Calculated properties

Crystal, Space group, Case, Theory, Remark, WF [eV]
hexagonal MgYbGa₄, No. 187, "(112̄0) surface, film 6.5 angstroms in thickness", HSE06, "doubtful: the cells may differ in a second way, such as a distortion that only some of them made, so their differences needn't come from the stated change", 4.1
cubic Ti₂CoCu, No. 225, "(110) surface, film 6.3 angstroms in thickness", HSE06, -, 4.1
Ca3IrAl3Si2, -, "(10-10) film, about 12 Å thick (on the ordered crystal's own axes)", HSE06, -, 3.0
hexagonal TiCu₂Al, No. 194, "(101̄0) surface, film 10.6 angstroms in thickness", r²SCAN, -, 3.9
tetragonal Nb₂RhCo, No. 123, "(110) surface, film 5.9 angstroms in thickness", r2SCAN-L, -, 4.2
monoclinic NbSn₂PtS₈, No. 10, "sheet, 1 layer thick", vdW-DF2, doubtful, 6.2
tetragonal BaRuP, No. 129, "(101) surface, film 3.7 angstroms in thickness", optB88-vdW, -, 3.6
tetragonal MnAu₃, No. 139, "(100) surface, film 8.0 angstroms in thickness", BEEF-vdW, -, 4.9
La3Al2Sn2, Immm, "(010) surface, 6.8 Å film", HSE06, -, 3.5
monoclinic Ti₂TaMo₆, No. 12, "(010) surface, film 13.2 angstroms in thickness", HSE06, -, 4.8
tetragonal SrNi₂Si₂N, No. 139, "(100) surface, film 9.5 angstroms in thickness", vdW-DF-cx, -, 3.7
BaFe2H6, P6/mmm, "(10-11) surface, 6.2 Å film", PBEsol, -, 3.3